formula, symmetry, method, mean distance between the gallium site and the 3 closest atoms [Å]
SrZnGa2O5, C2, r2SCAN, 1.847